PBE run on La₂TaNbN₄ (P6̄m2, no. 187) finished: cell volume per atom = 13.5 Å^3/atom
PBEsol run on Zn₇S₆Se (Imm2, no. 44), (001)-plane biaxial strain: -1.5% finished: cell volume per atom = 19.4 Å^3/atom
PBEsol run on GeSc₂S₂Te₂ (I4̄m2, no. 119) finished: cell volume per atom = 24.3 Å^3/atom
MACE-MPA-0 (machine-learned potential) run on Ta₂NbAsO₁₀ (Pm, no. 6), at 10 gigapascals finished: cell volume per atom = 13.1 Å^3/atom